DFT results

NiPS3, sheet
functional: optB88-vdW
remark: doubtful
min. optical phonon freq. at Γ (imag. as negative): 103.1 cm-1

orthorhombic Ta₂O₅ (Cmmm, no. 65), biaxial ε_∥ = +1.5%, (001) plane
functional: PET-MAD-S 1.6 (machine-learned potential)
min. optical phonon freq. at Γ (imag. as negative): -83.10 cm-1

RuCo3Si8 (Cmmm)
functional: MACE-MPA-0 (machine-learned potential)
min. optical phonon freq. at Γ (imag. as negative): 61.63 cm-1

TaRu (P4/mmm)
functional: RPBE
min. optical phonon freq. at Γ (imag. as negative): 137.4 cm-1

β-MoGe₂ (I4/mmm, no. 139), (001)-plane biaxial strain: +1%, cell clamped out of plane
functional: GGA-PBEsol
min. optical phonon freq. at Γ (imag. as negative): 184.7 cm-1

trigonal Te (P3121), +1.5% biaxial strain in the (11-20) plane, other dimensions held
functional: PET-MAD-S 1.6+D3(BJ) (machine-learned potential)
min. optical phonon freq. at Γ (imag. as negative): 82.74 cm-1

MgZnSSe (P3m1)
functional: GGA-PBE
min. optical phonon freq. at Γ (imag. as negative): 69.60 cm-1

triclinic LaMnCrIr₂As₁₂ (P-1, no. 2)
functional: SevenNet-0 (machine-learned potential)
min. optical phonon freq. at Γ (imag. as negative): 42.30 cm-1

SnPbZr2O6 (Pmm2)
functional: MACE-MPA-0 (machine-learned potential)
min. optical phonon freq. at Γ (imag. as negative): -79.68 cm-1

PtS₂, 2D sheet, cell parameters taken from PtSe₂
functional: GGA-PBEsol
min. optical phonon freq. at Γ (imag. as negative): 278.8 cm-1

MgHfO3 (Pm-3m)
functional: CHGNet 0.3.0 (machine-learned potential)
min. optical phonon freq. at Γ (imag. as negative): -264.3 cm-1

orthorhombic K₅PS₄Cl₂ (Amm2, no. 38)
functional: PET-MAD-S 1.6 (machine-learned potential)
min. optical phonon freq. at Γ (imag. as negative): 30.87 cm-1

ScInN2 (P4/mmm)
functional: GGA-PBEsol
min. optical phonon freq. at Γ (imag. as negative): 150.8 cm-1

cubic LiCdF₃ (Pm-3m, no. 221)
functional: DFT-LDA
min. optical phonon freq. at Γ (imag. as negative): -256.5 cm-1

SnPtTe4 (C2/m)
functional: optB88-vdW
min. optical phonon freq. at Γ (imag. as negative): 54.99 cm-1

CoNiAl4 (R-3m)
functional: EAM (force field)
min. optical phonon freq. at Γ (imag. as negative): 55.34 cm-1